Compound; Case; Method; Remark; Lowest-formation-energy charge state with the Fermi level at the valence band edge of amorphous La₂O₃ [e]; Stable charge state with the Fermi level at the conduction band minimum of a-La₂O₃ [e]
oxygen vacancy (V_O) close to the interface between amorphous La₂O₃ and amorphous SiO₂; 6.1 angstroms inside the La₂O₃ (amorphous) from interface 1; TASK; "one site in one model; shallow levels aren't counted; a nearby site is lower; a lower state of another sort isn't counted; includes a wider rearrangement of the stack; a lower structure may be missing"; 2; -1